First-principles data

Compound & System & Method & Remark & Result \\
\hline
an isolated pair of neutral Ni and Ba atoms & lowest electronic state found & scalar-relativistic r2SCAN & - & highest occupied orbital energy (1.3 Å apart) -3.14 eV; highest occupied orbital energy (1.4 Å apart) -3.11 eV; highest occupied orbital energy (1.5 Å apart) -3.10 eV; highest occupied orbital energy (1.6 Å apart) -3.11 eV; highest occupied orbital energy (1.8 Å apart) -3.18 eV; highest occupied orbital energy (2 Å apart) -3.28 eV \\
pair of neutral Si and Cs atoms in vacuum & in the lowest electronic state located & scalar-relativistic r2SCAN & - & highest occupied orbital energy (1.2 Å apart) -3.20 eV; highest occupied orbital energy (1.3 Å apart) -3.20 eV; highest occupied orbital energy (1.4 Å apart) -3.21 eV; highest occupied orbital energy (1.5 Å apart) -3.21 eV; highest occupied orbital energy (1.6 Å apart) -3.19 eV; highest occupied orbital energy (1.8 Å apart) -3.10 eV \\
pair of neutral Na and Ar atoms in vacuum & in the lowest electronic state located & scalar-relativistic r2SCAN & - & highest occupied orbital energy (1.5 Å apart) -2.72 eV; highest occupied orbital energy (1.6 Å apart) -2.69 eV; highest occupied orbital energy (1.8 Å apart) -2.66 eV; highest occupied orbital energy (2 Å apart) -2.66 eV; highest occupied orbital energy (2.2 Å apart) -2.69 eV; highest occupied orbital energy (2.4 Å apart) -2.73 eV \\
an isolated pair of neutral P and Os atoms & lowest electronic state found & scalar-relativistic r2SCAN & - & highest occupied orbital energy (1.2 Å apart) -4.68 eV; highest occupied orbital energy (1.3 Å apart) -4.27 eV; highest occupied orbital energy (1.4 Å apart) -5.01 eV; highest occupied orbital energy (1.5 Å apart) -5.09 eV; highest occupied orbital energy (1.6 Å apart) -5.11 eV; highest occupied orbital energy (1.8 Å apart) -5.09 eV \\
an isolated pair of neutral Mo and Tl atoms & lowest electronic state found & scalar-relativistic r2SCAN & - & highest occupied orbital energy (1.5 Å apart) -4.46 eV; highest occupied orbital energy (1.6 Å apart) -4.27 eV; highest occupied orbital energy (1.8 Å apart) -4.00 eV; highest occupied orbital energy (2 Å apart) -3.95 eV; highest occupied orbital energy (2.2 Å apart) -3.66 eV; highest occupied orbital energy (2.4 Å apart) -3.43 eV \\
an isolated pair of neutral Al and Pd atoms & lowest electronic state found & scalar-relativistic r2SCAN & - & highest occupied orbital energy (0.5 Å apart) -6.04 eV; highest occupied orbital energy (0.6 Å apart) -5.54 eV; highest occupied orbital energy (0.7 Å apart) -5.06 eV; highest occupied orbital energy (0.8 Å apart) -5.30 eV; highest occupied orbital energy (0.9 Å apart) -4.74 eV; highest occupied orbital energy (1 Å apart) -3.72 eV \\
pair of neutral F and S atoms in vacuum & in the lowest electronic state located & scalar-relativistic r2SCAN & - & highest occupied orbital energy (0.1 Å apart) -2.76 eV; highest occupied orbital energy (0.125 Å apart) -2.91 eV; highest occupied orbital energy (0.15 Å apart) -3.16 eV; highest occupied orbital energy (0.2 Å apart) -3.68 eV; highest occupied orbital energy (0.25 Å apart) -4.03 eV; highest occupied orbital energy (0.3 Å apart) -4.19 eV \\
pair of neutral Cd and Cs atoms in vacuum & in the lowest electronic state located & scalar-relativistic r2SCAN & - & highest occupied orbital energy (3.75 Å apart) -2.29 eV \\
pair of neutral Ag and Tl atoms in vacuum & in the lowest electronic state located & scalar-relativistic r2SCAN & - & highest occupied orbital energy (0.4 Å apart) -5.65 eV; highest occupied orbital energy (0.45 Å apart) -5.82 eV; highest occupied orbital energy (0.5 Å apart) -5.98 eV; highest occupied orbital energy (0.6 Å apart) -1.91 eV; highest occupied orbital energy (0.7 Å apart) -3.36 eV; highest occupied orbital energy (0.8 Å apart) -4.50 eV \\
an isolated pair of neutral Al and Zr atoms & lowest electronic state found & scalar-relativistic r2SCAN & - & highest occupied orbital energy (0.2 Å apart) -2.80 eV; highest occupied orbital energy (0.25 Å apart) -3.84 eV; highest occupied orbital energy (0.3 Å apart) -3.79 eV; highest occupied orbital energy (0.35 Å apart) -3.30 eV; highest occupied orbital energy (0.4 Å apart) -2.87 eV; highest occupied orbital energy (0.45 Å apart) -2.36 eV \\
an isolated pair of neutral Sr and Pd atoms & lowest electronic state found & scalar-relativistic r2SCAN & - & highest occupied orbital energy (2.2 Å apart) -3.75 eV \\
pair of neutral K and Rh atoms in vacuum & in the lowest electronic state located & scalar-relativistic r2SCAN & - & highest occupied orbital energy (0.25 Å apart) -5.62 eV; highest occupied orbital energy (0.3 Å apart) -5.56 eV; highest occupied orbital energy (0.35 Å apart) -5.76 eV; highest occupied orbital energy (0.4 Å apart) -4.80 eV; highest occupied orbital energy (0.45 Å apart) -4.26 eV; highest occupied orbital energy (0.5 Å apart) -3.53 eV \\
pair of neutral O and Zr atoms in vacuum & in the lowest electronic state located & scalar-relativistic r2SCAN & - & highest occupied orbital energy (0.15 Å apart) -4.89 eV; highest occupied orbital energy (0.2 Å apart) -4.87 eV; highest occupied orbital energy (0.25 Å apart) -4.33 eV; highest occupied orbital energy (0.3 Å apart) -3.80 eV; highest occupied orbital energy (0.35 Å apart) -3.43 eV; highest occupied orbital energy (0.4 Å apart) -3.28 eV \\
pair of neutral I and Xe atoms in vacuum & in the lowest electronic state located & scalar-relativistic r2SCAN & - & highest occupied orbital energy (0.35 Å apart) -2.51 eV; highest occupied orbital energy (0.4 Å apart) -3.87 eV; highest occupied orbital energy (0.45 Å apart) -3.56 eV; highest occupied orbital energy (0.5 Å apart) -6.39 eV; highest occupied orbital energy (0.6 Å apart) -4.94 eV; highest occupied orbital energy (0.7 Å apart) -4.37 eV \\
isolated neutral O–O atom pair & in the lowest electronic state located & scalar-relativistic r2SCAN & the basis may hold a barely bound electron too tightly & highest occupied orbital energy (0.7 Å apart) -0.86 eV \\
pair of neutral N and As atoms in vacuum & in the lowest electronic state located & scalar-relativistic r2SCAN & - & highest occupied orbital energy (1.5 Å apart) -7.61 eV \\
pair of neutral Ar and Xe atoms in vacuum & in the lowest electronic state located & scalar-relativistic r2SCAN & - & highest occupied orbital energy (0.6 Å apart) -3.73 eV; highest occupied orbital energy (0.7 Å apart) -3.62 eV; highest occupied orbital energy (0.8 Å apart) -3.72 eV; highest occupied orbital energy (0.9 Å apart) -4.29 eV; highest occupied orbital energy (1 Å apart) -2.85 eV; highest occupied orbital energy (1.1 Å apart) -1.95 eV \\
pair of neutral Tc and In atoms in vacuum & in the lowest electronic state located & scalar-relativistic r2SCAN & - & highest occupied orbital energy (0.35 Å apart) -4.55 eV; highest occupied orbital energy (0.4 Å apart) -4.89 eV; highest occupied orbital energy (0.45 Å apart) -4.85 eV; highest occupied orbital energy (0.5 Å apart) -4.36 eV; highest occupied orbital energy (0.6 Å apart) -5.04 eV; highest occupied orbital energy (0.7 Å apart) -4.63 eV \\
pair of neutral Ca and Mo atoms in vacuum & in the lowest electronic state located & scalar-relativistic r2SCAN & - & highest occupied orbital energy (0.25 Å apart) -5.32 eV; highest occupied orbital energy (0.3 Å apart) -5.21 eV; highest occupied orbital energy (0.35 Å apart) -4.67 eV; highest occupied orbital energy (0.4 Å apart) -4.91 eV; highest occupied orbital energy (0.45 Å apart) -5.00 eV; highest occupied orbital energy (0.5 Å apart) -5.54 eV \\
pair of neutral Xe and W atoms in vacuum & in the lowest electronic state located & scalar-relativistic r2SCAN & - & highest occupied orbital energy (0.4 Å apart) -5.35 eV; highest occupied orbital energy (0.45 Å apart) -4.48 eV; highest occupied orbital energy (0.5 Å apart) -4.58 eV; highest occupied orbital energy (0.6 Å apart) -3.57 eV; highest occupied orbital energy (0.7 Å apart) -3.27 eV; highest occupied orbital energy (0.8 Å apart) -3.83 eV \\
an isolated pair of neutral Sr and In atoms & lowest electronic state found & scalar-relativistic r2SCAN & - & highest occupied orbital energy (1.3 Å apart) -2.88 eV; highest occupied orbital energy (1.4 Å apart) -2.81 eV; highest occupied orbital energy (1.5 Å apart) -2.73 eV; highest occupied orbital energy (1.6 Å apart) -3.36 eV; highest occupied orbital energy (1.8 Å apart) -3.35 eV; highest occupied orbital energy (2 Å apart) -3.38 eV \\
pair of neutral Tc and Hg atoms in vacuum & in the lowest electronic state located & scalar-relativistic r2SCAN & - & highest occupied orbital energy (0.9 Å apart) -4.28 eV; highest occupied orbital energy (1 Å apart) -4.37 eV; highest occupied orbital energy (1.1 Å apart) -4.50 eV; highest occupied orbital energy (1.2 Å apart) -4.57 eV; highest occupied orbital energy (1.3 Å apart) -4.44 eV; highest occupied orbital energy (1.4 Å apart) -4.25 eV \\
pair of neutral Al and K atoms in vacuum & in the lowest electronic state located & scalar-relativistic r2SCAN & - & highest occupied orbital energy (0.125 Å apart) -3.83 eV; highest occupied orbital energy (0.15 Å apart) -3.22 eV; highest occupied orbital energy (0.2 Å apart) -1.99 eV; highest occupied orbital energy (0.25 Å apart) -5.42 eV; highest occupied orbital energy (0.3 Å apart) -6.84 eV; highest occupied orbital energy (0.35 Å apart) -7.07 eV \\
an isolated pair of neutral Ag atoms & lowest electronic state found & scalar-relativistic r2SCAN & - & highest occupied orbital energy (1.4 Å apart) -4.21 eV; highest occupied orbital energy (1.5 Å apart) -4.29 eV; highest occupied orbital energy (1.6 Å apart) -4.61 eV; highest occupied orbital energy (1.8 Å apart) -5.40 eV; highest occupied orbital energy (2 Å apart) -5.51 eV; highest occupied orbital energy (2.2 Å apart) -5.36 eV \\